Calculated properties

Q: What does HSE06 give for a pair made of hydrogen in an interstitial position and a substitutional magnesium impurity at the silicon site in β-silicon nitride (spin-polarized, total moment 1 μB at charge state -2 and 0 μB at charge state -3) (remark: one charge is never the lowest (negative U); it has rearranged away from the named sites; the pair isn't bound at some charges; one vibration describes it poorly; such barriers missed their lab check, and real ones can be far lower)?
A: The classical capture barrier from the configuration-coordinate curves (electron capture at charge -2) is 0.05 eV, the Marcus capture barrier (electron capture at charge -2) is 0.01 eV and the Marcus capture barrier (hole capture at charge -3) is 0.34 eV.

Q: What does HSE06 give for a pair made of hydrogen in an interstitial position and a substitutional hafnium impurity at the aluminum site in alpha-alumina (net spin moment: 0 μB for charge +2, 1 μB for charge +1, metastable defect configuration for charge +1) (remark: one charge is never the lowest (negative U); the pair isn't bound at some charges; from an extrapolated curve; such barriers missed their lab check, and real ones can be far lower)?
A: The classical capture barrier from the configuration-coordinate curves (electron capture at charge +2) is 0.02 eV.

Q: What does DD-r2SCAN give for an oxygen self-interstitial in ordered Hf₀.₅Zr₀.₅O₂ (#7) (net spin moment: 0 μB for charge +2, 1 μB for charge +1, metastable defect configuration for charge +2) (remark: one charge is never the lowest (negative U); one vibration describes it poorly; the host also self-traps holes; such barriers missed their lab check, and real ones can be far lower)?
A: The classical capture barrier from the configuration-coordinate curves (hole capture at charge +1) is 0.43 eV.

Q: What does r2SCAN give for a substitutional vanadium impurity at the zirconium site in monoclinic zirconia (#14) (spin-polarized, total moment 0 μB at charge state +1 and 1 μB at charge state 0) (remark: the host also self-traps holes; such barriers missed their lab check, and real ones can be far lower)?
A: The classical capture barrier from the configuration-coordinate curves (hole capture at charge 0) is 0.17 eV and the Marcus capture barrier (hole capture at charge 0) is 0.07 eV.

Task: estimate the HSE06 result for Au on Ga's site in beta-Ga2O3 (C2/m) (on the Ga site with 6 O neighbours at a mean 2.00 Å, net spin 1 μB at charge +1 and 0 μB at charge 0) (remark: the host also self-traps holes; from an extrapolated curve; such barriers missed their lab check, and real ones can be far lower).
Answer: classical capture barrier from the configuration-coordinate curves (hole capture at charge 0) 0.24 eV

Task: estimate the HSE06 result for a pair made of nitrogen in an interstitial position and substitutional carbon in c-silicon (spin-polarized, total moment 0 μB at charge state +1 and 1 μB at charge state 0) (remark: the carrier changes its orbital on the way; such barriers missed their lab check, and real ones can be far lower).
Answer: classical capture barrier from the configuration-coordinate curves (hole capture at charge 0) 0.07 eV and Marcus capture barrier (hole capture at charge 0) 0.07 eV

Task: estimate the HSE06 result for a pair made of hydrogen in an interstitial position and a substitutional tin impurity at the hafnium site in monoclinic hafnium oxide (#14) (spin-polarized, total moment 0 μB at charge state +1 and 1 μB at charge state 0) (remark: one charge is never the lowest (negative U); from an extrapolated curve; such barriers missed their lab check, and real ones can be far lower).
Answer: classical capture barrier from the configuration-coordinate curves (electron capture at charge +1) 0.01 eV

Task: estimate the HISS result for a pair made of a gallium-site vacancy and a substitutional cadmium impurity at the gallium site in α-gallium nitride (spin-polarized, total moment 1 μB at charge state +1 and 0 μB at charge state 0) (remark: the same atoms are lower as another defect; such barriers missed their lab check, and real ones can be far lower).
Answer: classical capture barrier from the configuration-coordinate curves (electron capture at charge +1) 1.07 eV, Marcus capture barrier (electron capture at charge +1) 1.10 eV and Marcus capture barrier (hole capture at charge 0) 0.20 eV

Q: What does DD-r2SCAN give for a pair made of an indium-site vacancy and a substitutional aluminum impurity at the zinc site in IGZO (#10) (ordered-cation cell, In site, coordination number 6 (O), d_avg = 2.19 Å, M = 1 μB (q = -1), M = 0 μB (q = -2)) (remark: such barriers missed their lab check, and real ones can be far lower)?
A: The classical capture barrier from the configuration-coordinate curves (electron capture at charge -1) is 0.12 eV, the Marcus capture barrier (electron capture at charge -1) is 0.15 eV and the Marcus capture barrier (hole capture at charge -2) is 0.11 eV.

Task: estimate the r2SCAN result for a pair made of the vacancy and substitutional tin in diamond (carbon) (spin-polarized, total moment 1 μB at charge state +1 and 2 μB at charge state 0) (remark: from an extrapolated curve; such barriers missed their lab check, and real ones can be far lower).
Answer: classical capture barrier from the configuration-coordinate curves (hole capture at charge 0) 1.79 eV and Marcus capture barrier (hole capture at charge 0) 1.69 eV

Q: What does DD-r2SCAN give for a substitutional cadmium impurity at the titanium site in tetragonal strontium titanate (spin-polarized, total moment 0 μB at charge state 0 and 1 μB at charge state -1) (remark: one charge is never the lowest (negative U); depends on the cell's size; may include a distortion of the host itself; from an extrapolated curve; such barriers missed their lab check, and real ones can be far lower)?
A: The classical capture barrier from the configuration-coordinate curves (electron capture at charge 0) is 0.17 eV, the Marcus capture barrier (electron capture at charge 0) is 0.06 eV, the classical capture barrier from the configuration-coordinate curves (hole capture at charge -1) is 0.28 eV and the Marcus capture barrier (hole capture at charge -1) is 0.32 eV.

Q: What does HSE06 give for a substitutional phosphorus impurity at the oxygen site in rutile tin dioxide (net spin moment: 0 μB for charge +7, 1 μB for charge +6, metastable defect configuration for charge +6) (remark: it has rearranged away from the named sites; one charge is never the lowest (negative U); an unsure charge correction; such barriers missed their lab check, and real ones can be far lower)?
A: The classical capture barrier from the configuration-coordinate curves (hole capture at charge +6) is 0.05 eV.

Q: What does DD-r2SCAN give for a substitutional copper impurity at the silicon site in sinoite (disilicon dinitride oxide) (spin-polarized, total moment 4 μB at charge state +1 and 3 μB at charge state 0) (remark: from an extrapolated curve; such barriers missed their lab check, and real ones can be far lower)?
A: The classical capture barrier from the configuration-coordinate curves (hole capture at charge 0) is 0.08 eV.

Q: What does HISS give for a pair made of an oxygen-site vacancy and a substitutional silver impurity at the zinc site in wurtzite zinc oxide (spin-polarized, total moment 0 μB at charge state +1 and 1 μB at charge state 0) (remark: one charge is never the lowest (negative U); such barriers missed their lab check, and real ones can be far lower)?
A: The classical capture barrier from the configuration-coordinate curves (hole capture at charge 0) is 0.49 eV.

Task: estimate the DD-r2SCAN result for a substitutional oxygen impurity at the nitrogen site in wurtzite aluminum nitride (#186) (spin-polarized, total moment 0 μB at charge state +1 and 1 μB at charge state 0) (remark: one charge is never the lowest (negative U); from an extrapolated curve; such barriers missed their lab check, and real ones can be far lower).
Answer: classical capture barrier from the configuration-coordinate curves (electron capture at charge +1) 0.07 eV and Marcus capture barrier (electron capture at charge +1) 0.09 eV

Q: What does HSE06 give for Mn on Ti's site in rutile TiO2 (P42/mnm) (net spin 3 μB at charge 0 and 4 μB at charge -1) (remark: depends on the cell's size; such barriers missed their lab check, and real ones can be far lower)?
A: The classical capture barrier from the configuration-coordinate curves (electron capture at charge 0) is 0.14 eV and the Marcus capture barrier (electron capture at charge 0) is 0.11 eV.

Task: estimate the DD-r2SCAN result for a pair made of a substitutional magnesium impurity at the silicon site and a substitutional boron impurity at the silicon site in 4H-silicon carbide (kk configuration on Si sites, total magnetic moment 1 μ_B for q = -2 and 0 μ_B for q = -3, metastable configuration for q = -3) (remark: the pair isn't bound at some charges; such barriers missed their lab check, and real ones can be far lower).
Answer: classical capture barrier from the configuration-coordinate curves (electron capture at charge -2) 0.30 eV, Marcus capture barrier (electron capture at charge -2) 0.33 eV and Marcus capture barrier (hole capture at charge -3) 1.96 eV

Q: What does r2SCAN give for N on O's site in Cu2O (Pn-3m) (net spin 1 μB at charge 0 and 0 μB at charge -1) (remark: from an extrapolated curve; such barriers missed their lab check, and real ones can be far lower)?
A: The classical capture barrier from the configuration-coordinate curves (hole capture at charge -1) is 0.30 eV.

Task: estimate the DD-r2SCAN result for a gallium-on-phosphorus antisite in zincblende gallium phosphide (#216) (spin-polarized, total moment 1 μB at charge state -1 and 0 μB at charge state -2) (remark: from an extrapolated curve; such barriers missed their lab check, and real ones can be far lower).
Answer: classical capture barrier from the configuration-coordinate curves (hole capture at charge -2) 1.52 eV

Q: What does HISS give for a substitutional bromine impurity at the oxygen site in bixbyite indium oxide (spin-polarized, total moment 0 μB at charge state +3 and 1 μB at charge state +2) (remark: a lower electronic state was found; the host also self-traps holes; such barriers missed their lab check, and real ones can be far lower)?
A: The classical capture barrier from the configuration-coordinate curves (hole capture at charge +2) is 0.35 eV and the Marcus capture barrier (hole capture at charge +2) is 0.25 eV.

Task: estimate the HISS result for a substitutional iron impurity at the lanthanum site in hexagonal lanthanum oxide (#164) (spin-polarized, total moment 7 μB at charge state +2 and 6 μB at charge state +1) (remark: the host also self-traps holes; such barriers missed their lab check, and real ones can be far lower).
Answer: classical capture barrier from the configuration-coordinate curves (hole capture at charge +1) 0.00 eV and Marcus capture barrier (hole capture at charge +1) 0.00 eV

Q: What does HISS give for Mg on Ge's site in α-quartz GeO2 (P3121) (net spin 0 μB at charge 0 and 1 μB at charge -1, in a metastable form at charge -1) (remark: it has rearranged away from the named sites; one vibration describes it poorly; such barriers missed their lab check, and real ones can be far lower)?
A: The classical capture barrier from the configuration-coordinate curves (electron capture at charge 0) is 0.52 eV.

Q: What does HISS give for a substitutional gold impurity at the silicon site in zincblende Si₀.₅Ge₀.₅ (chemically ordered alloy, total spin moment of 2 μ_B in the +1 charge state and 1 μ_B in the 0 charge state) (remark: the spin is unsure; from an extrapolated curve; such barriers missed their lab check, and real ones can be far lower)?
A: The classical capture barrier from the configuration-coordinate curves (hole capture at charge 0) is 0.04 eV.

Q: What does HSE06 give for Cu on Al's site in rhombohedral LaAlO3 (R-3c) (net spin 0 μB at charge +2 and 1 μB at charge +1) (remark: the spin is unsure; a lower electronic state was found; such barriers missed their lab check, and real ones can be far lower)?
A: The classical capture barrier from the configuration-coordinate curves (hole capture at charge +1) is 0.13 eV and the Marcus capture barrier (hole capture at charge +1) is 0.13 eV.